r²SCAN predicts that the Mössbauer hyperfine parameters of 189Os in Rb2OsO2F4 (C2/m, #12) has a δ(Os) relative to the ¹⁸⁹Ir source of -0.22 mm/s, a quadrupole coupling eQV_zz at the Os site of -35.29 mm/s, a principal EFG component Vzz at the Os site of -49.5 ×10²¹ V/m² and an osmium electric field gradient (EFG) asymmetry parameter of 0.04. r2SCAN+SOC predicts that ZrMn4As2 (P4_2/mnm, #136) has a m_orb(Zr) for M ∥ c of 0.007 Bohr magnetons, a m_orb(Mn) for M ∥ c of 0.025 Bohr magnetons and a Mn orbital magnetic moment (spin quantization axis along a) of 0.018 Bohr magnetons.